Calculated properties

crystal	symmetry	system	theory	result
VCrLiCl₆	No. 43	-	PBE	maximum local magnetic moment 2.98 μB; spontaneous magnetization 0.35 T; E(lowest non-FM order) − E(FM) 14 meV per magnetic atom
CuKSe	No. 194	element: Cu	PBEsol, harmonic	lowest Γ-point optical phonon frequency (PBEsol, negative if imaginary) 49 cm-1; GGA-PBEsol frequency of the top Gamma-point phonon excluding the LO shift 201 cm-1; PBEsol-calculated frequency of the lowest-lying cell-doubling phonon (negative for an unstable mode) 33 cm-1; largest imaginary phonon frequency from PBEsol (shown as negative, 0 if none) 0 cm-1; maximum lattice vibrational frequency at the PBEsol level 229 cm-1; average phonon frequency (PBEsol) 127 cm-1